Calculated properties

## MgZnTe2 in P-31m
LDA (VWN) results
remark: doubtful: it includes the strain energy of another functional's geometry
MgTe–ZnTe mixing energy (P63/mmc endmembers as reference): 29.87 meV/atom